Simulation summary

1. bare C54-TiSi2(001), Ti atom (bonded to 4 Br, and to 2 Si and 2 Ti of the surface) of intact adsorbed TiBr4, coverage 0.64 per nm²: PBEsol ΔSCF on r2SCAN+rVV10 geometries (remark: its lab check passed, but had no case like this; the thin slab distorts; the surface is metastable, as it has a lower form; partly dissociated, with a bond stretched by over 18%; less sure for a transition metal in a compound) Ti 2p3/2 binding energy shift relative to the substrate peak 0.95 eV
2. pristine TiN(100), surface Ti atom (bonded to 5 N, and to N of the adsorbate; 0.1 Å below the adsorbate-free surface's top heavy atom; one of 2 alike) beside the adsorbed product of the step Zr(NEtMe)4 → Zr(NEtMe)3* + NEtMe*, θ = 0.86 nm⁻²: RPBE ΔSCF on r2SCAN+rVV10 geometries (remark: its lab check passed, but had no case like this; the product may have lower forms) Ti 2p3/2 binding energy shift relative to the substrate peak -0.07 eV
3. hydroxylated anatase TiO2(001), with 4.7 terminal OH per nm², Ti atom (in C6H16N2Ti; bonded to 2 N, and to 2 O of the surface) of the adsorbed product of the step O-H* + O-Ti(NEtMe)3* → (O)2Ti(NEtMe)2* + HNEtMe (earlier: Ti(NEtMe)4 binds at O-H and loses NEtMe as HNEtMe), coverage 0.78 per nm²: HSE06 ΔSCF on r2SCAN+rVV10 geometries (remark: not checked against measurements; the real surface's full reconstruction is left out; the product may have lower forms; less sure for a transition metal in a compound) core-level Ti 2p3/2 binding-energy shift (relative to Ti bonded to 4 N in gaseous Ti(NEtMe)4) 1.37 eV